According to DFT-r2SCAN, a substitutionally disordered alloy of ZnSn0.75Si0.25P2 (space group I-42d) has an average Sn–P nearest-neighbor distance of 2.51 Å and an average Si–P nearest-neighbor distance of 2.29 Å. According to DFT-HSE06, a vacant Te site in monoclinic CuGaTeSe (space group Cc) has a transition level (2+/0) above Ev of 0.09 eV, a transition level (2+/0) below Ec of 1.27 eV, an acceptor level (0/-) above Ev of 0.99 eV, an acceptor level (0/-) below Ec of 0.37 eV, a double acceptor level (-/2-) above Ev of 1.00 eV and a double acceptor level (-/2-) below Ec of 0.36 eV. According to DFT-HSE06, a Si-for-Ga substitution in cubic ordered GaAs0.875P0.125 (space group F-43m) (on the 16e position, fractional coordinates 0.13, 0.13, 0.13) has a donor level (+/0) above Ev of 1.49 eV and a donor level (+/0) below Ec of 0.00 eV. At the DFT-r2SCAN level, the (001) surface of orthorhombic EuBi2S4 (space group Pnma) (S termination above S and Eu) shows an outward relaxation of surface S atoms relative to the slab center of 0.02 Å.